Computed values

NbAl5 (P6322)
functional: DFT-r2SCAN
bulk elastic modulus: 118 GPa

HfGeMoO6 (P42nm)
functional: r2SCAN+U
energy above the ground-state hull: 80 meV per atom
calculated density: 7.35 g/cm3
formation energy E<sub>f</sub> calculated with spin–orbit coupling (SOC): -2.553 eV/atom

CrMnRuSi (F-43m)
functional: DFT-r2SCAN
formation energy from the elements: -0.41 eV/atom

Th<sub>4</sub>OsRhTe<sub>2</sub> (P2/m)
functional: r2SCAN+rVV10
g(E<sub>F</sub>): 0.52 per eV per atom

LiLaCe<sub>2</sub>N<sub>4</sub> (Cmcm)
functional: DFT-r2SCAN
elastic modulus c<sub>11</sub>: 274 GPa
elastic modulus c<sub>12</sub>: 75.6 GPa
elastic modulus c<sub>13</sub>: 86.9 GPa
elastic modulus c<sub>22</sub>: 228 GPa
elastic modulus c<sub>23</sub>: 88.6 GPa
elastic modulus c<sub>33</sub>: 203 GPa

Sc<sub>3</sub>ZrO<sub>6</sub> (P2<sub>1</sub>/m)
functional: DFT-r2SCAN
number of 3d electrons per scandium atom in filled states: 1.2
DOS-weighted average of E − E<sub>F</sub> over occupied Sc 3d states: -6.48 eV
number of 4d electrons per zirconium atom in filled states: 2.1
DOS-weighted average of E − E<sub>F</sub> over occupied Zr 4d states: -5.49 eV
number of 2p electrons per oxygen atom in filled states: 5.0
DOS-weighted average of E − E<sub>F</sub> over occupied O 2p states: -6.20 eV

Sc<sub>2</sub>PtSi (P2<sub>1</sub>/m)
functional: DFT-r2SCAN
number of 3d electrons per scandium atom in filled states: 1.8
DOS-weighted average of E − E<sub>F</sub> over occupied Sc 3d states: -2.28 eV
number of 5d electrons per platinum atom in filled states: 8.9
DOS-weighted average of E − E<sub>F</sub> over occupied Pt 5d states: -3.97 eV
number of 3p electrons per silicon atom in filled states: 3.4
DOS-weighted average of E − E<sub>F</sub> over occupied Si 3p states: -2.70 eV

Ca5Au6Zn (Immm)
functional: DFT-r2SCAN
calculated E<sub>g</sub> (with SOC): 0.00 eV